WMoSe4 (P-6m2)
functional: r²SCAN
remark: signs depend on the cell's orientation
second-harmonic generation coefficient d22: -11.9 pm/V

α-boric oxide (P3_121)
functional: r²SCAN
remark: signs depend on the cell's orientation
second-harmonic generation coefficient d11: -1.53 pm/V